First-principles data

| Crystal | System | Functional | Largest angle subtended at C by Br and H [degrees] |
|---|---|---|---|
| gaseous CHBr3⁻ | doublet, anion of: tribromomethane | ωB97X-D3(BJ) | 111 |